At the r2SCAN level, an O atom (bonded to 2 In and 1 Ga; 2.58 Å from the defect) at interstitial H (charge +1; as a hydroxyl; nearest metals Ga at 2.5 Å, Zn at 2.5 Å, In at 3.0 Å, Ga at 3.4 Å and In at 3.4 Å) in amorphous multicomponent oxide with In, Ga and Zn cations in a mole ratio of 1:4:1 (remark: not checked against measurements; a learned potential made the glass; without the cell's charged background, about 0.2 eV higher per unit of positive charge; with the core hole its sign may differ) shows an initial-state contribution to the O 1s binding energy shift from the average over O atoms in the defect-free film of 0.24 eV and an O 1s BE shift (initial state only, same atom, defective minus pristine) of 0.11 eV.

According to r2SCAN, an O atom (bonded to 1 Ga and 2 Zn; 1.71 Å from the defect) at interstitial H (charge +1; as a hydroxyl; nearest metals Zn at 2.3 Å, Ga at 2.5 Å, Zn at 2.5 Å, In at 2.6 Å and Zn at 2.9 Å) in amorphous multicomponent oxide with In, Ga and Zn cations in a mole ratio of 1:1:4 (remark: not checked against measurements; a learned potential made the glass; includes a lasting rearrangement of the glass; without the cell's charged background, about 0.2 eV higher per unit of positive charge; with the core hole its sign may differ) has an initial-state contribution to the O 1s binding energy shift from the average over O atoms in the defect-free film of 0.06 eV and an O 1s BE shift (initial state only, same atom, defective minus pristine) of 0.53 eV.

According to r2SCAN, an O atom (bonded to 4 In and 1 Zn; 2.93 Å from the defect) at interstitial H (charge -1; as a hydroxyl; nearest metals Zn at 2.1 Å, In at 2.5 Å, In at 2.5 Å, In at 2.6 Å and In at 3.2 Å) in amorphous In-Zn-O with In:Zn = 5:1 (remark: not checked against measurements; a learned potential made the glass; it may ionize in a larger cell; metals trap two of the electrons, and in HSE06 such forms are almost never as stable as charge +1; without the cell's charged background, about 0.2 eV higher per unit of positive charge; with the core hole its sign may differ) has an initial-state contribution to the O 1s binding energy shift from the average over O atoms in the defect-free film of -0.03 eV and an O 1s BE shift (initial state only, same atom, defective minus pristine) of 0.01 eV.

According to r2SCAN, an O atom (bonded to 4 In and 1 Zn; to 3 In and 1 Zn without the defect; 3.89 Å from the defect) at an O vacancy holding one H (charge -1; as H on metal; the missing O was bonded to 2 In and 1 Zn; nearest metals In at 1.6 Å, In at 1.8 Å, Zn at 2.3 Å, In at 3.2 Å and In at 3.3 Å) in amorphous In-Zn-O with In:Zn = 1:1 (remark: not checked against measurements; a learned potential made the glass; the structure isn't a minimum in HSE06; it may ionize in a larger cell; metals trap two of the electrons, and in HSE06 such forms are almost never as stable as charge +1; without the cell's charged background, about 0.2 eV higher per unit of positive charge; with the core hole its sign may differ) has an initial-state contribution to the O 1s binding energy shift from the average over O atoms in the defect-free film of -0.31 eV and an O 1s BE shift (initial state only, same atom, defective minus pristine) of 0.05 eV.

According to r2SCAN, an O atom (bonded to 2 In and 1 Ga; 2.73 Å from the defect) at interstitial H (charge +1; as a hydroxyl; nearest metals Ga at 2.4 Å, Zn at 2.6 Å, Ga at 3.2 Å, In at 3.2 Å and Ga at 3.4 Å) in low-density amorphous InGaZnO4 (4.75 g/cm³) (remark: not checked against measurements; a learned potential made the glass; includes a lasting rearrangement of the glass; without the cell's charged background, about 0.2 eV higher per unit of positive charge; with the core hole its sign may differ) has an initial-state contribution to the O 1s binding energy shift from the average over O atoms in the defect-free film of -0.16 eV and an O 1s BE shift (initial state only, same atom, defective minus pristine) of -0.05 eV.

At the r2SCAN level, an O atom (bonded to 2 In and 1 Ga; to 3 In and 1 Ga without the defect; 2.33 Å from the defect) at an O vacancy (charge 0; the missing O was bonded to 2 In and 1 Ga; nearest metals Ga at 1.6 Å, In at 1.9 Å, In at 2.6 Å, In at 3.5 Å and In at 3.7 Å) in amorphous multicomponent oxide with In, Ga and Zn cations in a mole ratio of 3:1:1 (remark: not checked against measurements; a learned potential made the glass; it may ionize in a larger cell; with the core hole its sign may differ) shows an initial-state contribution to the O 1s binding energy shift from the average over O atoms in the defect-free film of 0.70 eV and an O 1s BE shift (initial state only, same atom, defective minus pristine) of 0.28 eV.

At the r2SCAN level, an O atom (bonded to 2 In, 1 Ga and 1 Zn; 2.87 Å from the defect) at interstitial H (charge -1; as a hydroxyl; nearest metals Ga at 2.3 Å, Zn at 2.4 Å, Zn at 2.5 Å, Zn at 2.5 Å and In at 3.1 Å) in amorphous multicomponent oxide with In, Ga and Zn cations in a mole ratio of 1:1:2 (remark: not checked against measurements; a learned potential made the glass; it may ionize in a larger cell; metals trap two of the electrons, and in HSE06 such forms are almost never as stable as charge +1; without the cell's charged background, about 0.2 eV higher per unit of positive charge; with the core hole its sign may differ) shows an initial-state contribution to the O 1s binding energy shift from the average over O atoms in the defect-free film of 0.02 eV and an O 1s BE shift (initial state only, same atom, defective minus pristine) of -0.06 eV.

According to r2SCAN, an O atom (bonded to 2 Ga and 1 Zn; 2.93 Å from the defect) at interstitial H (charge -1; as H on metal; nearest metals Ga at 1.6 Å, Zn at 2.4 Å, Ga at 3.0 Å, Ga at 3.2 Å and Zn at 3.3 Å) in amorphous Ga-Zn-O with Ga:Zn = 1:1 (remark: not checked against measurements; a learned potential made the glass; usually not the lowest form at this charge; without the cell's charged background, about 0.2 eV higher per unit of positive charge; with the core hole its sign may differ) has an initial-state contribution to the O 1s binding energy shift from the average over O atoms in the defect-free film of -0.47 eV and an O 1s BE shift (initial state only, same atom, defective minus pristine) of 0.01 eV.

According to r2SCAN, an O atom (bonded to 4 Ga; to 3 Ga without the defect; 3.80 Å from the defect) at an O vacancy (charge +2; the missing O was bonded to 3 Ga; nearest metals Ga at 1.9 Å, Ga at 2.0 Å, Ga at 2.1 Å, Ga at 2.7 Å and Ga at 2.9 Å) in a-Ga2O3 (remark: not checked against measurements; a learned potential made the glass; without the cell's charged background, about 0.2 eV higher per unit of positive charge; with the core hole its sign may differ) has an initial-state contribution to the O 1s binding energy shift from the average over O atoms in the defect-free film of 0.64 eV and an O 1s BE shift (initial state only, same atom, defective minus pristine) of 0.35 eV.

At the r2SCAN level, an O atom (bonded to 4 Zn; 3.14 Å from the defect) at an O vacancy (charge 0; the missing O was bonded to 1 In and 4 Zn; nearest metals Zn at 1.7 Å, Zn at 1.7 Å, In at 2.3 Å, Zn at 2.3 Å and Zn at 2.4 Å) in amorphous In-Zn oxide (In:Zn = 1:5) (remark: not checked against measurements; a learned potential made the glass; it may ionize in a larger cell; with the core hole its sign may differ) shows an initial-state contribution to the O 1s binding energy shift from the average over O atoms in the defect-free film of -0.22 eV and an O 1s BE shift (initial state only, same atom, defective minus pristine) of -0.07 eV.

At the r2SCAN level, an O atom (bonded to 2 Ga and 2 Zn; 3.80 Å from the defect) at an O vacancy holding one H (charge -1; as H on metal; the missing O was bonded to 1 Ga and 2 Zn; nearest metals Zn at 2.0 Å, Zn at 2.0 Å, Ga at 2.1 Å, In at 2.6 Å and Ga at 3.3 Å) in amorphous multicomponent oxide with In, Ga and Zn cations in a mole ratio of 5:1:3 (remark: not checked against measurements; a learned potential made the glass; metals trap two of the electrons, and in HSE06 such forms are almost never as stable as charge +1; without the cell's charged background, about 0.2 eV higher per unit of positive charge; with the core hole its sign may differ) shows an initial-state contribution to the O 1s binding energy shift from the average over O atoms in the defect-free film of 0.78 eV and an O 1s BE shift (initial state only, same atom, defective minus pristine) of 0.03 eV.

According to r2SCAN, an O atom (bonded to 1 Ga and 3 Zn; 3.45 Å from the defect) at interstitial H (charge -1; as a hydroxyl; nearest metals Ga at 2.4 Å, Zn at 2.4 Å, Zn at 2.6 Å, Zn at 2.7 Å and Zn at 2.9 Å) in amorphous multicomponent oxide with In, Ga and Zn cations in a mole ratio of 2:1:2 (remark: not checked against measurements; a learned potential made the glass; metals trap two of the electrons, and in HSE06 such forms are almost never as stable as charge +1; includes a lasting rearrangement of the glass; without the cell's charged background, about 0.2 eV higher per unit of positive charge; with the core hole its sign may differ) has an initial-state contribution to the O 1s binding energy shift from the average over O atoms in the defect-free film of 0.25 eV and an O 1s BE shift (initial state only, same atom, defective minus pristine) of 0.08 eV.